BeSeO3·H2O in P212121
functional: DFT (r2SCAN)
remark: without LO-TO splitting
highest phonon wavenumber at q = 0 (without LO–TO splitting): 3374 cm-1